Computed values

formula; symmetry; case; functional; remark; result; measured
La4Se3S; Pm-3m; N on the S site (N_S), 1 in every 4 substituted; PBE; -; "unit cell dimension a 6.031 Å; doped-site bond distance d_avg, averaged over the 6 nearest neighbours 2.726 Å; volume change per atom -1.170 %"; -
rhombohedral Al4C3; R-3m; Mg substituting for Al (site 1 of 2), 1 in 16; PBE; doubtful: it includes the strain energy of another functional's geometry; energy of substitution 2.76 eV; -
ZnCd2SeTe2; P3m1; neutral Zn-site vacancy (V_Zn), 24 atoms per supercell; PBEsol; -; "mean outward relaxation of the nearest neighbours around the defect -0.174 Å; greatest distance moved by any host atom 0.416 Å"; -
MgS; P63mc; -; PBE; -; "unit cell dimension a 4.035 Å; cell parameter along the c axis 19.66 Å; density 2.026 g/cm³; mean nearest-neighbour (NN) spacing 2.465 Å; closest atom–atom distance 2.463 Å"; MgS (cubic, Fm-3m): density = 2.68 g/cm³ (theoretical density)
La2Si2O7; P21/m; N on the O site (N_O) (site 4 of 5), 1 in every 28 substituted; MACE-MPA-0 (machine-learned potential); -; energy of substitution 4.78 eV; -
Cd4CsP3; R-3m; (11-20) facet, thickness t = 10.9 Å; PET-OMAD-S (machine-learned potential); -; surface energy σ 0.46 J/m^2; -
MoSTe; R3m; two-dimensional (2D) nanosheet, 1-layer-thick film; HSE06; -; calculated E_g (direct) 1.882 eV; -
rock-salt LaTe; Fm-3m; (110) facet, thickness t = 13.6 Å; SevenNet-l3i5 (machine-learned potential); -; surface energy σ 0.55 J/m^2; -